Calculated properties

crystal	case	theory	remark	net Ir GPC at 400 °C [atoms/nm²]
thermal atomic layer deposition of iridium on the Ir(111) surface from CpIr(η4-C4H6) followed by H$_{2}$O	doses: 10 Pa for 2 s then 100 Pa for 10 s, with 5 s purges	a mean-field microkinetic model on optB88-vdW//rev-vdW-DF2 (worse than guessing on published processes)	this model missed its lab check; the model has no sink for the precursor's carbon, so any that stays limits growth; self-limited growth	1.8